| Compound | Symmetry | Case | Method | Result |
|---|---|---|---|---|
| rubidium hexafluorobromate(V) | R-3m | same cell size and shape as KBrF6 | HSE06 | mean distance to the nearest neighbour 1.995 Å; mean distance from the Rb site to its 12 nearest neighbours 2.995 Å |
| Cu2InSnSb2 | R3m | same cell size and shape as Au2InSnSb2 | PBEsol | mean distance to the nearest neighbour 2.850 Å; mean distance from the Cu site to its 8 nearest neighbours 2.900 Å |